Calculations on CaIn2Bi (P4/mmm) with hybrid DFT (HSE06) yield a computed band gap of 0.0 eV.

With WC, we obtain for HfZrSi2 (P4/mmm, No. 123) (+3% uniaxial strain parallel to [100]) a computed band gap of 0.0 eV.

Calculations on Hf4ZrS8Te2 (C2/m, No. 12) (at 2 gigapascals) with r2SCAN+D3(BJ) yield a computed band gap of 0.0 eV.

With PBEsol+U, we obtain for LiAlS2 (R-3m) a computed band gap of 1.9 eV.

With HSE06+D3, we obtain for TiPt2S2Se4 (Cm) a computed band gap of 1.1 eV.

Calculations on PtP (R-3m, No. 166) ((0001)-plane biaxial strain: -3%) with optB88-vdW yield a computed band gap of 0.0 eV.

With DFT-LDA, we obtain for MgScGa6 (P4/mmm, No. 123) a computed band gap of 0.0 eV.

With HLE17, we obtain for ScAgOSe (P4/nmm, No. 129) a computed band gap of 1.7 eV.